Calculated properties

r²SCAN+U predicts that 1:2 ordered perovskite barium nickel niobate has an E_f of -3.05 eV per atom.